First-principles data

According to HISS, the (010) surface of Pb2SnS3 (Pmmn) (18.6 Å film) has a calculated E$_{g}$ of 1.8 eV.